Computed values

Calculations on PtCsS2 [Cmcm, orthorhombic] with r²SCAN+rVV10 yield a total magnetic moment per atom of 0.0 μB per atom.